DFT results

- NiCoRuSi6 (100) [#44], d_slab = 7.6 Å: r2SCAN work function 4.94 eV